Calculated properties

ωB97M-V//r2SCAN+rVV10 gives the reaction Zr* + SiCl4(g) → [1 Si in Zr's place]* + ZrCl4(g) at a top Zr atom (originally bonded to 6 O) on clean (1̄11) facet of m-ZrO₂ (1.33 nm² cell) (remark: not checked against measurements) a ΔE_rxn of the conversion of 1.10 eV.
DFT-PBEsol gives Ni_3/InP(110) (clean surface) (lowest form found, including any reaction with the surface) (remark: the same calculation in r2SCAN+rVV10 missed its lab check; an atom lies within the surface; it reacts with the surface, and a lower structure may well be missing) an energy released per atom when isolated adatoms aggregate into the cluster (positive if exothermic) of 0.60 eV, an E/atom above the bulk metal of 0.27 eV and a binding energy per atom relative to free atoms (positive = bound) of 5.19 eV.